Sr<sub>2</sub>MgP<sub>2</sub> [Cmc2<sub>1</sub>]; evGW0; calculated band gap E<sub>g</sub> 2.52 eV
ZnInAsSe [R3m]; G0W0 with spin-orbit coupling; calculated band gap E<sub>g</sub> 1.04 eV
ScInTe<sub>3</sub> [R-3m], no spin; r²SCAN; calculated minimum vertical gap between the valence and conduction bands 0.63 eV
Zr<sub>2</sub>ZnN [Cmcm], (150) facet; PBEsol; E<sub>surf</sub> 1.72 J m⁻²
Sc<sub>6</sub>Mg<sub>2</sub>C [Fm-3m], (331) facet; r²SCAN+rVV10; WF 3.58 eV
PbTiO3 [Amm2]; r²SCAN+rVV10; ΔH<sub>f</sub> -2.60 eV/atom; vs experiment: PbTiO3 (tetragonal, P4mm): formation enthalpy = -1145.2 kJ/mol (298 K)
Mg5Te4S [I-4], neutral S vacancy, S-rich; r²SCAN+rVV10; ΔE<sub>f</sub> 4.72 eV
NaSr4B3N6 [Im-3m]; r²SCAN; shallow-donor binding energy in the hydrogenic effective-mass approximation 50.7 meV; effective Bohr radius of a hydrogenic donor 11.8 angstrom; static permittivity ε<sub>s</sub> in the screened Coulomb potential of a point charge 12.1
LiBiBr<sub>4</sub> [C2/m]; HSE06; calculated minimum vertical gap between the valence and conduction bands 3.17 eV
Hg<sub>4</sub>ZnTeS<sub>4</sub> [I-4m2]; r²SCAN+rVV10; density 7.22 g/cm³; energy relative to competing phases 64 meV atom⁻¹; atomisation energy per atom 2.25 eV/atom; D(E<sub>F</sub>) 0.01 per eV per atom
AgMg<sub>2</sub>AlTe<sub>4</sub> [I-42m], tellurium-site arsenic (As<sub>Te</sub>); the study of a defect (r²SCAN+rVV10, against HSE06's band edges, with one trapped carrier's self-interaction removed); ΔE<sub>f</sub> of the defect at midgap under optimal growth conditions for its formation 0.80 eV
V<sub>5</sub>GaC<sub>2</sub> [Immm]; r²SCAN; particle elongation (Gibbs–Wulff construction) 1.06; flatness of the Wulff polyhedron 1.039; dominant facet family's share of the equilibrium crystal shape (ECS) area 27 %; average surface energy of the equilibrium crystal shape 2.62 J m⁻²; formation energy E<sub>f</sub> of 5 nm NPs -0.246 eV/atom; sphericity Ψ of the equilibrium particle shape 0.95